Calculated properties

Formula  Symmetry  Case  Method  Result
(010) BCuSe2 surface  #33  t_film = 7.3 Å  HSE06  electron affinity 3.23 eV
AlCsF6Hg  #149  -  r²SCAN  lattice constant a 5.653 Å; lattice constant c 6.224 Å